EuCrF6 (Fm-3m) was studied in r²SCAN+U, where its Eu 5d orbital occupancy per atom equals 0.9, its occupied Eu 5d band center relative to the valence band maximum equals -3.93 eV, its Eu 4f orbital occupancy per atom equals 6.1, its occupied Eu 4f band center relative to the valence band maximum equals -1.12 eV, its Cr 3d orbital occupancy per atom equals 3.8 and its occupied Cr 3d band center relative to the valence band maximum equals -2.06 eV.

Y4SiSeS2 (P2/m) was studied in DFT (r2SCAN), where its DOS at EF equals 0.32 per eV per atom.

La2MgAu3Ga4 (P-4m2) was studied in DFT (r2SCAN) (remark: metallic, and in good metals electrons carry most of the heat), where its bulk modulus divided by modulus of rigidity equals 2.42, its longitudinal sound velocity vL equals 3.90 km/s, its speed of sound (transverse waves) equals 2.01 km/s, its average sound speed v_avg equals 2.25 km/s, its Debye temperature TD equals 242 K and its minimal lattice thermal conductivity (k_min) equals 0.58 W/m-K.

PdCuSi (P4/nmm) was studied in DFT (r2SCAN), where its unscreened intraband plasma energy equals 6.06 eV, its smallest principal Drude plasma energy ħω_p equals 5.87 eV, its lowest volume plasmon energy Ep equals 17.50 eV, its plasmonic quality factor −ε1/ε2 at 633 nm equals 0.67, its solar-weighted absorptance of an optically thick sample equals 33 % and its luminous transmittance T_lum for a 10 nm thin film equals 36 %.

YAlS3 (Pnma) was studied in DFT (r2SCAN), where its K0 equals 90 GPa.

Within DFT (r2SCAN), Sr2ZnIn2 (Amm2) is found to have an interband ε2 at 0.5 eV of 49, an interband ε2 at 0.75 eV of 39, an interband ε2 at 1 eV of 32, an interband ε2 at 1.25 eV of 19, an interband ε2 at 1.5 eV of 13 and an interband ε2 at 2 eV of 9.1.

Within r²SCAN+rVV10, La3RhBi (Cmcm) is found to have a distance between the nearest lanthanum and rhodium atoms of 2.81 Å and a distance between the nearest lanthanum and bismuth atoms of 3.43 Å.

Rb2Na2HgAs2 (R-3m) was studied in r²SCAN+rVV10, where its valence-band separation Ev1 − Ev2 equals 0.00 eV.

Within DFT (r2SCAN), CsPuMo2O8 (P-3m1) is found to have an electron band mass of 5.70 m_0.

Within DFT (r2SCAN), Ca2MoNi3P4 (P-4m2) is found to have an unscreened intraband plasma energy of 3.03 eV, a smallest principal Drude plasma energy ħω_p of 1.53 eV, a lowest volume plasmon energy Ep of 18.51 eV, a solar-weighted absorptance of an optically thick sample of 48 %, a luminous transmittance T_lum for a 10 nm thin film of 29 % and a width of the hyperbolic region of 0.00 eV.

MgZnSeS (R3m) was studied in DFT (r2SCAN), where its average net Bader charge per Mg atom equals 1.67 e, its average net Bader charge per Zn atom equals 0.87 e, its average net Bader charge per Se atom equals -1.04 e and its average net Bader charge per S atom equals -1.49 e.

Ca2Mn2N3 (C2/m) was studied in DFT (r2SCAN), where its elastic tensor component C46 equals 6.0 GPa.

Within r²SCAN+U, Ba2NdUO6 (C2/m) is found to have a size of the spin moment μS per uranium atom with spin-orbit interaction, neglecting 4f moments of 0.89 μ_B.

Within DFT (r2SCAN), Sc4Ir2Cu3 (P-3m1) is found to have a 400–700 nm absorption cross section per volume of a sphere in water in the small-particle limit of 18 μm²/μm³ and a 700–1350 nm absorption cross section per volume of a sphere in water in the small-particle limit of 5.4 μm²/μm³.

Within DFT (r2SCAN), Sr2ZnTaO6 (P2_1/c) is found to have a saturation magnetisation μ_0M_s of 0.092 T and a spin polarization P at the Fermi energy of -88 %.

Within DFT (r2SCAN), Ta2Fe7 (Fmmm) is found to have a 5d-projected local density of states at the Fermi level per eV per tantalum atom of 0.49 and a 3d-projected local density of states at the Fermi level per eV per iron atom of 0.41.

Ta2Nb4W (P-1) was studied in DFT (r2SCAN), where its calculated fundamental gap including spin–orbit effects equals 0.00 eV.

ZnAl2GeN4 (I-42m) was studied in r²SCAN shifted to the HSE06 gap, where its ordinary index no at 589 nm (E ⊥ c) equals 2.17 and its c-axis refractive index at 589 nm equals 2.18.

Within DFT (r2SCAN), Ca3Pt4Ga7 (C2/m) is found to have a formation energy from the elements of -0.83 eV atom⁻¹.

YSc2Rh9 (R-3m) was studied in DFT (r2SCAN), where its formation energy from the elements equals -0.56 eV atom⁻¹.

LiPmS2 (R-3m) was studied in DFT (r2SCAN) (remark: 4f levels left out), where its energy above the hull (EAH) equals 4 meV per atom and its density equals 4.11 g/cc.

Na2LaBiO4 (P2/m) was studied in DFT (r2SCAN), where its Bi 6p orbital occupancy per atom equals 1.4, its occupied Bi 6p band center relative to the valence band maximum equals -3.81 eV, its O 2p orbital occupancy per atom equals 5.0 and its occupied O 2p band center relative to the valence band maximum equals -2.26 eV.

La2ScZrAs4 (P2/m) was studied in DFT (r2SCAN), where its interband ε2 at 3 eV equals 11 and its interband ε2 at 5 eV equals 9.9.

Rb3FeSe4 (C2) was studied in r²SCAN+rVV10, where its hole effective mass at 6° from the c axis equals 1.4 m_0, its mh* (∥ b) equals 3.1 m_0 and its hole mass 6° off the bc-plane normal equals 3.5 m_0.

Sc3Ni (Immm) was studied in DFT (r2SCAN), where its reflectance (λ = 450 nm) equals 45 %, its reflectance (λ = 550 nm) equals 47 %, its reflectance (λ = 633 nm) equals 48 % and its reflectance (λ = 650 nm) equals 50 %.

K2PbF6 (P-3m1) was studied in r²SCAN + spin-orbit coupling, where its magnitude of the valence-band spin splitting equals 0.00 meV, its linear-in-k valence-band spin-splitting parameter equals 0.00 eV Å, its spin splitting of the conduction band equals 0.00 meV and its conduction-band spin-splitting coefficient α equals 0.00 eV Å.

Within r²SCAN+rVV10, TaIrSe4 (Cm) is found to have a b-axis electron effective mass of 0.24 m_0, a me* at 23° from c of 1.3 m_0 and an electron effective mass along an axis tilted 11 degrees from [101] of 4.3 m_0.

Within DFT (r2SCAN), ScCo6P4 (P-6m2) is found to have a product of resistivity and electron mean free path along the least favourable axis of 795 ×10⁻¹⁶ Ω m².

C5H8N12O5 (P-1) was studied in r²SCAN+rVV10, where its effective mass of electrons at an angle of 13° to the crystallographic a axis equals 9.3 m_0 and its electron effective mass m* along a direction tilted 14° from the reciprocal axis b* equals 21 m_0.

ZrTiCo4 (F-43m) was studied in DFT (r2SCAN), where its 4d-projected local density of states at the Fermi level per eV per zirconium atom equals 0.56, its 3d-projected local density of states at the Fermi level per eV per titanium atom equals 0.74 and its 3d-projected local density of states at the Fermi level per eV per cobalt atom equals 0.46.

RhInGa3 (P1) was studied in DFT (r2SCAN), where its reflectance (λ = 450 nm) equals 58 %, its reflectance (λ = 550 nm) equals 60 %, its reflectance (λ = 633 nm) equals 62 % and its reflectance (λ = 650 nm) equals 62 %.

Within r²SCAN + spin-orbit coupling, ZrSnBr6 (C2/m) is found to have a magnitude of the valence-band spin splitting of 0.00 meV, a linear-in-k valence-band spin-splitting parameter of 0.00 eV Å, a spin splitting of the conduction band of 0.00 meV and a conduction-band spin-splitting coefficient α of 0.00 eV Å.